First-principles data

a-InGaZnO (In:Ga:Zn = 1:1:2), Zn atom (bonded to 4 O; 3.64 Å from the defect) at interstitial H (charge -1; as a hydroxyl; nearest metals Zn at 2.3 Å, In at 2.5 Å, In at 2.8 Å, Zn at 2.8 Å and Ga at 3.1 Å) by r2SCAN meta-GGA (remark: such values missed their lab check; a learned potential made the glass; it may ionize in a larger cell; metals trap two of the electrons, and in HSE06 such forms are almost never as stable as charge +1; includes a lasting rearrangement of the glass) -> ⁶⁷Zn NQCC (C_Q) 13.2 MHz, EFG asymmetry parameter η 0.42
reaction Rh(C2H4)2(Cp)* → Rh(C2H4)2* + (Cp)* on Rh(111) precovered with 12.7 H per nm², cell cross-section 1.57 nm^2 by harmonic transition-state theory on r2SCAN+rVV10//rev-vdW-DF2 (remark: the same calculation in rev-vdW-DF2 missed its lab check on clean surfaces' barriers; DFT didn't follow the whole path; the saddle is mainly another motion than the bond's breaking; the slab's lower magnetic state isn't used; may be too fast, as any rise to the separated fragments isn't counted) -> lg(k_fwd/s⁻¹) at 200 °C 8.3, lg(k_fwd/s⁻¹) at 300 °C 9.0, lg(k_fwd/s⁻¹) at 400 °C 9.5
Ga(OH)F(H2O)-OGa(OH)2(H2O) cluster model of Ga2O3 at the third transition state of gallium–oxygen bond scission by HF2⁻ in water, 3 further explicit waters, etchant at 1 mol/L, a path on which the metal first binds the new group; at this point: Ga-O breaks by B3LYP-D4/C-PCM -> interatomic distance r(Ga-O) for the bond to the departing group 2.991 angstrom, abs(ν_imag) 89 1/cm
amorphous WO3 with 4.1 OH/nm² (model of the native oxide on W), MoO2Cl2 adsorbed on a full inhibitor layer of (dimethylamino)trimethylsilane (bound by SiMe3(NMe2) + H* → SiC3H9* + C2H7N; 2.7 per nm²), less one molecule per cell,, simulation cell cross-section 1.46 nm² by transition-state theory on optB88-vdW//r2SCAN+rVV10 (remark: not checked against measurements; one patch of a glass that a learned potential made; with estimated vibrations) -> Arrhenius activation energy Ea,des for desorption of the intact molecule, T = 400 °C 0.81 eV, common logarithm of k_des in s⁻¹ for the molecularly adsorbed species leaving intact at 250 °C 10.2, common logarithm of k_des in s⁻¹ for the molecularly adsorbed species leaving intact at 400 °C 12.0, common logarithm of k_des in s⁻¹ for the molecularly adsorbed species leaving intact at 550 °C 13.1
an O vacancy holding one H in amorphous Ga-Zn oxide (Ga:Zn = 1:5), charge 0, with H bonded to Zn at 1.68 Å, Ga at 1.77 Å, and 2.54 Å from the nearest O by r2SCAN meta-GGA (remark: a learned potential made the glass) -> net atomic charge of H from Bader analysis -0.41 e
gaseous MoCl2(NCMe), name: (acetonitrile)dichloromolybdenum by binary-encounter-Bethe (BEB) theory on Hartree-Fock orbitals with an ωB97M-V threshold (remark: not checked against measurements; Hartree-Fock's electronic state may differ from DFT's) -> total EI cross section (70 eV) 16.0 Å², total EI cross section (100 eV) 15.7 Å², total EI cross section (200 eV) 12.5 Å², total EI cross section (500 eV) 7.40 Å², total EI cross section (1000 eV) 4.50 Å²
bond scission of adsorbed MoO(CH3)Cl that gives Mo(CH3)Cl* and O* on molybdenum (110) by harmonic transition-state theory on r2SCAN+rVV10//rev-vdW-DF2 (remark: the same calculation in rev-vdW-DF2 missed its lab check on barriers) -> lg(k_fwd/s⁻¹) at 200 °C 10.0, lg(k_fwd/s⁻¹) at 300 °C 10.6, lg(k_fwd/s⁻¹) at 400 °C 11.0, log10 of the reverse rate coefficient in s⁻¹ per surface site at 300 °C, for unit coverages of the reacting species 4.5
InP, In vacancy (V(In)), charge -1, spin 1, about C2v symmetry, nucleus: P with 4 In at 2.56 to 2.57 Å, 4.08 Å from the atom with the most spin, mean of 2 alike by DD-PBE0 on HSE06 geometries (remark: a lower, rearranged state exists; the ground state is unsure; the isotropic part lacks core polarization) -> isotropic component of the phosphorus-31 hyperfine tensor 12.8 MHz, dipolar ³¹P hyperfine coupling T (A∥ = A_iso + 2T) 8.25 MHz
4H-SiC (P63mc) with Sn on 1.56% of the C sites (7.6×10²⁰ cm⁻³), periodic array of neutral dopants, site beside 4 Si (hexagonal), at the undoped r2SCAN lattice, site symmetry 3m, no spin-orbit coupling by HSE06 on r2SCAN geometries (remark: not checked against measurements; another form is close in energy, and other methods may prefer it; other states lie between the host-like edges) -> computed gap between occupied and unoccupied bands of the doped supercell at the sampled k-points 1.947 eV
ferroelectric LiTaO3 (space group R3c, No. 161), Ga on the Li site (Ga(Li)) by DD-RSH-CAM -> nearest-neighbour distance dNN of Ga (neighbour: O), charge +2 1.94 angstrom, off-center displacement of Ga (charge state +2) 0.14 angstrom, nearest-neighbour distance dNN of Ga (neighbour: O), charge 0 2.25 angstrom, off-center displacement of Ga (charge state 0) 0.41 angstrom
an interstitial O2 molecule in amorphous In-Ga-Zn oxide (In:Ga:Zn = 1:3:2), at a site beside a void where it rests at charge 0 as a triplet O2 molecule, with O bonded to no metal, and O bonded to no metal by HSE06 hybrid DFT (remark: a learned potential made the glass; not checked against measurements, and a related check on crystals missed; one site in one model) -> (0/2−) thermodynamic transition level below the conduction band edge 0.73 eV, (0/−) thermodynamic transition level below the conduction band edge 0.72 eV, (−/2−) thermodynamic transition level below the conduction band edge 0.73 eV
gaseous Ru(allyl)I(CO), name: (allyl)(carbonyl)iodoruthenium by ωB97M-V//ωB97X-D3(BJ) -> weight of Ru-centered 4d orbitals in the relaxed anion's excess-electron orbital 77 %, weight of I-centered 5p orbitals in the relaxed anion's excess-electron orbital 11 %, weight of C-centered 2p orbitals in the relaxed anion's excess-electron orbital 7 %, r_rms of the extra electron's orbital in the relaxed anion 1.6 angstrom
Sn substituting for Al at the 180° domain wall on (10-10) in wurtzite AlN, IDB*-type inversion domain wall (zigzag), defect in the +1 charge state, areal defect density 1/93 Å⁻² by HSE06 on r2SCAN+rVV10 geometries (remark: not checked against measurements; uncorrected for its images' field, which can attract the wall) -> defect–domain-wall binding energy (positive = attractive) 0.014 eV, absolute energy difference between the two domains 0.000 eV
amorphous InGaZnO4, O atom (bonded to 1 In, 1 Ga and 2 Zn; 3.17 Å from the defect) at interstitial H (charge -1; as a hydroxyl; nearest metals Ga at 2.6 Å, Zn at 2.6 Å, Zn at 2.8 Å, In at 2.9 Å and In at 3.1 Å) by r2SCAN meta-GGA (remark: such values missed their lab check; a learned potential made the glass; metals trap two of the electrons, and in HSE06 such forms are almost never as stable as charge +1) -> C_Q (e²qQ/h) of ¹⁷O -2.46 MHz, EFG asymmetry parameter η 0.42
[MoCl(OH)3(H2O)2]- in aqueous media, octahedral quartet, three unpaired electrons by B3LYP-D4/C-PCM with no outer waters (remark: a structure keeps a stray imaginary mode) -> highest harmonic vibrational frequency 3814 1/cm
Si0.5Ge0.5(100), with OH on each dimer's Si and H on its Ge, on alternate sides of the row, reaction BuSH → SBu* + H* (by S-H scission, opening one of the surface's Si-Ge bonds; BuSH = butanethiol), surface cell area 1.22 nm², p = 10 Pa by transition-state theory on ωB97M-V//r2SCAN+rVV10 (remark: r2SCAN+rVV10 missed its lab check on sticking probabilities; one random arrangement of the alloy; the product can fall back, so it assumes a further step that takes 1 s) -> base-10 logarithm of the per-site net rate in s⁻¹ at 150 °C, assuming no competing reactions -9.7, base-10 logarithm of the per-site net rate in s⁻¹ at 250 °C, assuming no competing reactions -8.0, base-10 logarithm of the per-site net rate in s⁻¹ at 350 °C, assuming no competing reactions -7.1, base-10 logarithm of the per-site net rate in s⁻¹ at 450 °C, assuming no competing reactions -7.7
amorphous In-Ga-Zn oxide (In:Ga:Zn = 4:2:3), nearest metal to an H on metal at an O vacancy holding one H (charge -1; with two electrons trapped on metals) by LAK ΔSCF on r2SCAN geometries (remark: not checked against measurements; a learned potential made the glass; most sites may ionize in a larger cell; most sites are probably less stable than at charge +1) -> intersite spread in the chemical shift of the Zn 2p photoelectron binding energy (1σ, restricted to the 5 sites where that atom is Zn) 0.21 eV
c-BN, As on the B site (As(B)), charge state 0, 1×10²⁰ defects per cm³ by PBEsol (partly with r2SCAN force constants) + T-matrix and Boltzmann transport (remark: the same calculation in r2SCAN missed its lab check; from a small supercell, whose images affect the defect strongly) -> average phonon-defect relaxation rate 1/τ at 3 THz, force-constant change only 0.38 ns⁻¹, average phonon-defect relaxation rate 1/τ at 4 THz, force-constant change only 1.3 ns⁻¹, average phonon-defect relaxation rate 1/τ at 6 THz, force-constant change only 8.5 ns⁻¹, average phonon-defect relaxation rate 1/τ at 8 THz, force-constant change only 44 ns⁻¹, average phonon-defect relaxation rate 1/τ at 12 THz, force-constant change only 210 ns⁻¹, average phonon-defect relaxation rate 1/τ at 16 THz, force-constant change only 140 ns⁻¹
free-standing brookite TiO2(100) slab with 8 cation layers, Miller indices referred to a 9.2 × 5.4 × 5.1 Å cell, clean surface by r2SCAN+rVV10 (remark: not checked against measurements; the k-mesh can miss a band edge) -> E_vac − E_VBM averaged over both surfaces 8.04 eV, electron affinity referenced to the mean vacuum level of the two surfaces 5.35 eV, computed band gap (counting any surface states) 2.70 eV
O vacancy complexed with added fluorine near the interface of a Si4O5N2 film with its Si(001) substrate, depth in a-Si4O5N2 = 0.3 Å, relative to interface 1 by HISS (remark: one site in one model; the same calculation in HSE06 missed its lab check) -> defect level (0/-1) above EV of silicon 1.21 eV
interstitial fluorine in amorphous indium gallium zinc oxide (In:Ga:Zn = 3:1:1), fluoride bridging three In atoms when the charge is -1, In–F bonds 2.23 Å, 2.34 Å and 2.53 Å long, EF at the conduction band bottom, F chemical potential taken from ½F2 by HISS (remark: a learned potential made the glass; not checked against measurements; one site in one model) -> formation energy in charge state -1 -3.53 eV
germanium-doped tetragonal ZrO2 (P42/nmc) at 6.25% cation substitution, dopants stacked in consecutive adjacent cation planes normal to the polar structure's c axis, Zr30Ge2O64 cell at its equilibrium lattice parameters by r2SCAN+rVV10 -> volumetric mass density 6.071 g/cm3, effective polar phonon frequency ω_eff 236 1/cm
single Cu adatom on Nb(1 ML, pseudomorphic)/W(110) by DFT (PBEsol) (remark: not checked against measurements; the added element's arrangement is assumed) -> lowest-barrier direction's hop activation energy 0.262 eV
reaction Ru(cymene)(chd)* → Ru(cyclo[C(CH(CH3)2)CHCHC(CH2)CHCH])(chd)* + H* on Ru(0001) precovered with 5.7 NH per nm², 1.59 nm² cell, chd: 1,3-cyclohexadiene, cymene: p-cymene by rev-vdW-DF2 (remark: this method missed its lab check on clean surfaces' barriers; it binds differently on the clean surface) -> ΔΔE_TS (covered − clean, each vs. gas phase) 1.00 eV
w-Al0.75Sc0.25N:Ga with Ga at 16.7% of cation sites, (0001) layer, +3% biaxial strain, one quasi-random Al28Sc12Ga8N48 structure, lowest polarization-inversion path found with no constraint on the path, 48 formula units by r2SCAN meta-GGA (remark: not checked against measurements) -> polarization switching barrier 59.0 meV per formula unit
isolated slab with 2 metal-atom layers built from bulk ferroelectric Pca21 HfO2 in the (100) orientation, c as the polar axis, unpassivated by r2SCAN+rVV10 (remark: not checked against measurements; the film left that phase as it relaxed, and what it became depends on the search) -> effective coordination number in cation layer 1 from the surface, averaged over both faces 4.5
gas-phase dissociative ionization e⁻ + BMeEt → BEt + CH3⁺ + 2 e⁻ by ωB97M-V//ωB97X-D3(BJ) (remark: not checked against measurements) -> reaction threshold energy from thermochemistry at 0 K 12.92 eV
Rh5Ge3 (space group Pbam), r2SCAN structure, axes c < a < b by r2SCAN + SOC + Boltzmann transport with a constant mean free path (remark: the same calculation in r2SCAN missed its lab check) -> apparent carrier concentration from the magnitude of the mean Hall coefficient at 295 K 4.26 ×10²² cm⁻³, μH/λ at 295 K (mean free path λ in nm) 0.664 cm2/V·s
amorphous SiO2 with 4.1 OH per nm², MoO2Cl2 adsorbed on a full inhibitor layer of 1,3-diisopropylimidazol-2-ylidene (bound by IiPr + H* → C9H17N2*; 0.7 per nm²), 1.45 nm² cell by transition-state theory on HSE06-D3(BJ)//r2SCAN+rVV10 (remark: not checked against measurements; one patch of a glass that a learned potential made; the slab has a lower form; with estimated vibrations) -> Arrhenius activation energy Ea,des for desorption of the intact molecule, T = 400 °C 1.50 eV, common logarithm of k_des in s⁻¹ for the molecularly adsorbed species leaving intact at 250 °C 2.8, common logarithm of k_des in s⁻¹ for the molecularly adsorbed species leaving intact at 400 °C 6.1, common logarithm of k_des in s⁻¹ for the molecularly adsorbed species leaving intact at 550 °C 8.1
an extra Ru atom in amorphous Si3N4, charge 0, mean over cells by r2SCAN+rVV10 on r2SCAN geometries (remark: not checked against measurements; a learned potential made the glass; the guest binds to a flaw of the glass in some cells) -> migration barrier over 10 Å from the lowest-energy site 3.92 eV
vacancy-compensated Gd-doped Pca2₁ HfO2, Gd on 12.5% of cation sites and vacancies on 3.12% of O sites, zero pressure, one Hf28Gd4O62 SQS by r2SCAN+rVV10 (remark: not checked against measurements; 4f levels left out) -> computed band gap (counting any defect levels) 4.24 eV
bare TiN(100) versus amorphous Si3N4 with 4.3 NH2 and 4.3 NH per nm², initial uptake of bis(cyclopentadienyl)ruthenium after the inhibitor butanethiol (100 Pa; a layer with a one-molecule gap in each cell wherever it stays), precursor at 10 Pa by transition-state theory on r2SCAN+rVV10 (no better than guessing on published processes) (remark: this method missed its lab check on sticking probabilities; first steps on ideal surfaces, not a film's selectivity; one patch of a glass that a learned potential made; the limits are for a further step that takes 1 s or no time; the slab has a lower form; this approach missed its lab check on selectivity; uptake on TiN(100) may be too low) -> lower limit of lg(r_TiN(100)/r_Si3N4) at 150 °C -19.0, lower limit of lg(r_TiN(100)/r_Si3N4) at 250 °C -16.4, lower limit of lg(r_TiN(100)/r_Si3N4) at 350 °C -13.6, upper bound on log10(r_TiN(100)/r_Si3N4) at 150 °C -16.3, upper bound on log10(r_TiN(100)/r_Si3N4) at 250 °C -13.0, upper bound on log10(r_TiN(100)/r_Si3N4) at 350 °C -10.8